Q: What does DFT-PBE give for a neutral Ga-on-In antisite in CuPt-ordered InGaAs2 in R3m (28-atom cell, from the pure elements) (remark: doubtful: it includes the strain energy of another functional's geometry)?
A: The formation energy is -0.5 eV.

Q: What does PBE+D3(BJ) give for Sb_Se (site 2 of 4) in orthorhombic ordered TaMo₀.₅W₀.₅Se₄ in Imm2 (doped with 12.5% antimony)?
A: The electronic density of states near the Fermi level (within about 0.4 eV) is 0.347 states/eV per atom.

Task: estimate the r2SCAN+rVV10 result for the trigonal intermetallic PtNiAl₃ (11-20) surface in P3m1 (6.2 Å thick).
Answer: surface formation energy 1.9 J m⁻²

Q: What does DFT (LDA) give for monoclinic Pb₆SeS₂Te₃ in Cm (remark: doubtful: it includes the strain energy of another functional's geometry)?
A: The ΔE_f is -0.4 eV per atom.

Task: estimate the DFT-PBE result for rhombohedral hafnium niobium vanadium carbide (HfNb₂VC₄) in R3m.
Answer: electronic density of states near the Fermi level (within about 0.4 eV) 0.400 states/eV per atom

Task: estimate the DFT (r2SCAN) result for a 2D form of trigonal MoSeTe in P-3m1 (1L) (remark: doubtful: it includes the strain energy of another functional's geometry).
Answer: ΔE_f -0.5 eV per atom

Task: estimate the DFT-PBE result for the WC-type VN (11-20) surface (8.1 Å thick).
Answer: work function Φ 4.1 eV
In the lab, VN (Fm-3m) shows a work function of 2.75 eV (thermionic emission).

Q: What does DFT (r2SCAN) give for the (10-10) face of hexagonal tungsten aluminum nitride (W₂AlN) in P6₃/mmc (12.3 Å thick)?
A: The work function Φ is 4.5 eV.

Q: What does HSE03 give for the (11-20) surface of LaAuO2 in R-3m (3.9 Å film)?
A: The valence band maximum below the vacuum level is 5.7 eV.

Task: estimate the PBE0@PBE result for moissanite-6H (SiC).
Answer: theoretical largest energy gap near the Fermi level 3.562 eV and theoretical energy of the lowest unoccupied state relative to the highest occupied state 3.562 eV
Experimentally, it has a band gap of 2.86 eV (α (mainly 6H), 298 K).

Q: What does DFT-PBEsol give for Mn substituting for Ru in LiRuN in P63mc (under +1.6% of biaxial strain in the (0001) plane (on the ordered crystal's own axes), 1 in 8) (remark: doubtful)?
A: The substitution energy is -0.6 eV.

Task: estimate the PET-OMAD-S (machine-learned potential) result for cubic ordered LiAl₀.₇₅Ga₀.₂₅C in P-43m.
Answer: ΔE_f -0.1 eV per atom